First-principles data

hydroxylated monoclinic HfO2(-111) with terminal and bridging OH densities of 2.3 and 2.3 nm⁻² respectively, band of the bend of OH bonded to two Hf (the 3rd highest in wavenumber of 3 such; one mode per cell) at the reacting site after the step OH* + EtSH → SEt* + H2O, cell area 1.3 nm² / PBEsol (remark: not checked against measurements; the product may have lower forms) / infrared intensity per cell for polarization perpendicular to the surface 4.0 km/mol
otherwise H-covered Si(001)-2×1, band of the rock of BH2 bonded to two Si (mixed with the twist of BH2 bonded to two Si; one mode per cell) at the reacting site after the step B2H6(g) → BH3* + BH3(g) (at the two atoms of one dimer (bare Si and bare Si)), 2.4 nm² cell / PBEsol (remark: not checked against measurements; the product may have lower forms; rough, from few k-points) / absolute IR intensity A per cell (E ∥ surface, both directions summed) 110 km/mol
α-cristobalite SiO2(101) slab bearing 4.9 single silanols (≡Si-OH) per square nanometer of surface, band of the bend of CH bonded to two C and Hf (the 4th highest in wavenumber of 5 such; 2 modes per cell) at the reacting site before the step O-Hf(C5H5)(NMe2)2* → O-HfH(C5H5)(NMe2)* + MeN=CH2 (earlier: HfCp(NMe2)3 binds at O-H and loses NMe2 as HNMe2), cell area 1.6 nm² / rev-vdW-DF2 (remark: not checked against measurements) / infrared intensity per cell for polarization perpendicular to the surface 0.7 km/mol
clean Si0.25Ge0.75(001)-2×1, band of the Si-H stretch of SiH bonded to two Cl and Si (one mode per cell) at the reacting site after the step SiH2Cl2(g) → SiHCl2* + H* (at the two atoms of one dimer (bare Si and bare Si)), cell area 2.5 nm² / rev-vdW-DF2 (remark: not checked against measurements; the product may have lower forms) / infrared intensity per cell for polarization perpendicular to the surface 0.8 km/mol